Calculated properties

Pd(111) on HfSiO4(100) (zircon structure) by r2SCAN+rVV10 with HSE06 band edges → n-type barrier height 3.26 eV
film of Al(111) on SnSe2(0001) by r2SCAN+rVV10 with HSE06 band edges (remark: this method failed a lab check: a barrier's change between two metals on one substrate) → n-type barrier height 0.35 eV, p-type barrier height 0.92 eV
largely disordered Zr3Pt on amorphous HfO2 with 2 O/nm² between them by DFT (r2SCAN) (remark: a learned potential made the glass; this method failed its lab check) → Φ_m,eff 3.599 eV
FeGa3(111) deposited on hexagonal BN(0001) by r2SCAN+rVV10 → ideal work of separation 0.31 J/m2, closest atomic contact across the interface 2.95 angstrom, interface dipole 0.50 eV
interface of CdMgTe (Cd fraction 0.125) with HgCdTe (Hg fraction 0.625) grown on CdTe(001) by HSE06 with spin–orbit coupling → CBO (second layer relative to the first layer) -1.570 eV, VBO (first layer relative to the second layer) -0.860 eV, calculated bandgap of the first layer 2.640 eV, calculated bandgap of the second layer 0.210 eV
4H-SiC covered by amorphous Al0.9Y0.1O1.5 by r2SCAN with hybrid band edges (remark: a learned potential made the glass) → ΔE_v (barrier for holes) 2.983 eV
SrZnO2(001)/SrBiO3(011) by r2SCAN+rVV10 with HSE06 band edges → VBO (film relative to the substrate) -1.43 eV, CBO (film relative to the substrate) 1.34 eV
ZnO(000-1) contacted by Zr2Pd by DFT (r2SCAN) → interfacial energy per unit area (γ_int) -4.38 J/m2
platinum contact on GaN, Pt(311)/GaN(10-10), with zinc on the gallium site at the interface, 0.67×10¹⁴ cm⁻² by DFT (r2SCAN) (remark: an idealized interface; this method failed its lab check on Si and Ge) → n-type SBH modulation by the interfacial dopant, relative to the undoped contact 0.08 eV
TiN(001) on a Zr-terminated orthorhombic perovskite-type SrZrO3(101) substrate by r2SCAN+rVV10 with HSE06 band edges → n-type barrier height 1.08 eV
R-3 ZnGeO3(0001) on F-43m BN(111)B by r2SCAN+rVV10 → ideal work of separation 2.12 J/m2, closest atomic contact across the interface 1.43 angstrom, interface dipole -1.58 eV
Sr5Si3 on Si(001), with segregated Au by r2SCAN with HSE06 band edges (remark: this method failed its lab check) → n-type barrier height 0.50 eV, p-type barrier height 0.62 eV